Sc-substituted wurtzite AlN (50% cation-site substitution), ε = -3% (biaxial), (0001) film, Al24Sc24N48 SQS supercell, collective wurtzite-to-wurtzite inversion via the layered-hexagonal geometry; r²SCAN+rVV10; volume per cation site (at the transition state): 21.36 Å³; c/a ratio (at the transition state): 1.394; calculated band gap (at the transition state): 1.3 eV
Dy-doped layered hexagonal AlN (8.33% of cation sites, layers held flat), fully relaxed, single Al44Dy4N48 SQS; r²SCAN+rVV10; volume per cation site: 20.63 Å³; c/a ratio: 1.269